{"compound": "MnSbTe", "system": "neutral Te on the Sb site in a sheet, calculated in a cell of 36 atoms", "method": "DFT-HSE06", "remark": "doubtful", "workfunction [eV]": 4.46}
{"compound": "Ti₅Nb(010) surface", "space_group": "Amm2, #38", "system": "8.2 Å thick film", "method": "r²SCAN+D3(BJ)-ATM", "workfunction [eV]": 3.35}
{"compound": "Sc₃Ni₂Ga(110) surface", "space_group": "P4/mmm, #123", "system": "4.5 Å thick film", "method": "DFT-r2SCAN", "workfunction [eV]": 3.30}
{"compound": "NiSi(100) surface", "space_group": "Pmmn, #59", "system": "8.8 Å thick film", "experiment": "NiSi (Pnma): work function = 4.84 eV (approximate value)", "method": "DFT-r2SCAN", "workfunction [eV]": 4.85}
{"compound": "Zr₂Pd₃NiAl₂(112̄0) surface", "space_group": "P3m1, #156", "system": "8.4 Å thick film", "method": "HISS", "workfunction [eV]": 4.31}
{"compound": "TiNb", "space_group": "Pm-3m", "system": "(110) surface, 9.1 Å film", "method": "DFT-HSE06", "workfunction [eV]": 4.77}
{"compound": "ordered Hf₀.₅Zr₀.₅Sb₀.₅As₀.₅(112̄0) surface", "space_group": "P6̄m2, #187", "system": "9.7 Å thick film", "method": "r²SCAN+SOC", "workfunction [eV]": 4.00}
{"compound": "Pd₈CuGe₂(001) surface", "space_group": "Immm, #71", "system": "11.5 Å thick film", "method": "DFT-HSE06", "workfunction [eV]": 4.90}
{"compound": "NbFe₄B₂", "system": "(100) slab, approximately 8 Å thick, indexed in the unit cell of the ordered structure", "method": "DFT-PBEsol", "workfunction [eV]": 4.66}
{"compound": "CrCo₃(111) surface", "space_group": "Pm3̄m, #221", "system": "4.0 Å thick film", "method": "DFT-PBEsol", "remark": "doubtful", "workfunction [eV]": 5.16}
{"compound": "MnSb2", "space_group": "Pa-3", "system": "(111) surface, 11.2 Å film", "method": "DFT-r2SCAN", "workfunction [eV]": 4.58}
{"compound": "Nb₂Ni(100) surface", "space_group": "I4/mcm, #140", "system": "6.2 Å thick film", "method": "DFT-PBEsol", "workfunction [eV]": 3.74}
{"compound": "Au₂Cu₁₃(010) surface", "space_group": "P1̄, #2", "system": "10.8 Å thick film", "method": "DFT-r2SCAN", "workfunction [eV]": 4.58}
{"compound": "MgAg₂Cu(100) surface", "space_group": "I4̄m2, #119", "system": "3.9 Å thick film", "method": "v2-sregTM", "remark": "doubtful", "workfunction [eV]": 4.04}
{"compound": "AgBi₂F₈(110) surface", "space_group": "C2/m, #12", "system": "10.5 Å thick film", "method": "DFT-HSE06", "workfunction [eV]": 7.10}
{"compound": "MnAlSi(010) surface", "space_group": "Pnma, #62", "system": "9.1 Å thick film", "method": "SCAN+rVV10", "remark": "doubtful: the run may have ended in a false, metastable or unconverged electronic or spin state", "workfunction [eV]": 4.58}
{"compound": "Zr₂In(001) surface", "space_group": "C2/m, #12", "system": "13.8 Å thick film", "method": "DFT-PBEsol", "workfunction [eV]": 3.80}
{"compound": "PdPtGe(100) surface", "space_group": "I4̄m2, #119", "system": "4.0 Å thick film", "method": "DFT (LDA)", "workfunction [eV]": 5.15}
{"compound": "Ag₄SnSe₅", "system": "(001) slab, about 8 Å thick, with lead in place of the outermost tin", "method": "DFT-HSE06", "workfunction [eV]": 4.88}
{"compound": "WPd₈(110) surface", "space_group": "I4/mmm, #139", "system": "11.6 Å thick film", "method": "DFT-PBEsol", "workfunction [eV]": 4.92}
{"compound": "MoPAs", "space_group": "C2/m", "system": "(110) surface, 5.9 Å film", "method": "DFT-r2SCAN", "workfunction [eV]": 4.83}
{"compound": "MgLaCu(101̄0) surface", "space_group": "P6̄2m, #189", "system": "13.2 Å thick film", "method": "DFT-r2SCAN", "workfunction [eV]": 2.83}
{"compound": "Sr₂Ga₂Ge(010) surface", "space_group": "C2/m, #12", "system": "8.4 Å thick film", "method": "optPBE-vdW", "workfunction [eV]": 3.48}
{"compound": "YBiO₂I₂", "system": "Te incorporated on the I sublattice (next to 1 Bi, 4 I, 4 O and 4 Y) in a sheet, 1-in-8 replacement", "method": "HISS", "remark": "doubtful: the run may have ended in a false, metastable or unconverged electronic or spin state", "workfunction [eV]": 6.69}
{"compound": "Sr₄Au₂N(100) surface", "space_group": "I4/mmm, #139", "system": "5.1 Å thick film", "method": "DFT-HSE06", "workfunction [eV]": 2.54}
{"compound": "MoNiB₂(010) surface", "space_group": "P2₁/m, #11", "system": "4.5 Å thick film", "method": "r²SCAN+rVV10", "workfunction [eV]": 4.99}
{"compound": "Zr2TiNi", "space_group": "P4mm", "system": "(110) surface, 8.7 Å film", "method": "AM05", "workfunction [eV]": 2.94}
{"compound": "Nb5Cu", "space_group": "P4/mmm", "system": "(110) surface, 4.7 Å film", "method": "DFT-r2SCAN", "workfunction [eV]": 4.40}
{"compound": "HfZr3Au2", "space_group": "P4mm", "system": "(110) surface, 6.9 Å film", "method": "MGGAC", "workfunction [eV]": 3.93}
{"compound": "Nb₄Ru₅Co(110) surface", "space_group": "C2/m, #12", "system": "11.9 Å thick film", "method": "DFT-HSE06", "workfunction [eV]": 4.09}
{"compound": "ZrSn₄S₁₀", "system": "Cl incorporated on the S sublattice (site 2 of 5) in a sheet, 1-in-20 replacement", "method": "optB86b-vdW", "remark": "doubtful", "workfunction [eV]": 5.63}
{"compound": "L12 PtCu₃(111) surface", "system": "8.5 Å thick film", "method": "DFT (LDA)", "workfunction [eV]": 5.33}